{"formula": "AgMnBr₃", "sg": "C2/m", "xc": "DFT (PBEsol)", "lattice constant a [Å]": 6.894, "lattice constant b [Å]": 11.97, "lattice constant c [Å]": 6.747, "β of the conventional cell [°]": 111.5}
{"formula": "In₂Ga₃N₅", "sg": "Imm2", "case": "substitutional cadmium on the gallium site (Cd_Ga) (site 2 of 2), 1 in 9", "xc": "r2SCAN meta-GGA", "lattice constant a [Å]": 3.343, "lattice constant b [Å]": 16.81, "lattice constant c [Å]": 4.712, "mean distance from the doped site to its 4 nearest neighbours [Å]": 2.199, "change in volume per atom [%]": 2.475}